r2SCAN+D4 gives LiOH [P4/nmm] ((001) plane strained biaxially by +2%, remaining dimensions unchanged) a harmonic mean of the directional hole effective masses of 1.947 m_e, a strain energy of 1.378 meV per atom and a mean in-plane stress σ∥ (positive = tensile) of 1.746 GPa.

PET-OMAD-S (machine-learned potential) gives Ga₂AlSb₂As [P3m1] a V/N of 27 Å³/atom.

PBE gives GaAlP₂ [R3m] (+2.4% shear deformation between [0001] and [11̄00]) (remark: doubtful: the cell may not be fully relaxed) a CBM effective mass of 0.27 m_e.

PBE predicts that Pb₂ZrNbO₆ [R3m] has an enthalpy of formation of -2.2 eV per atom.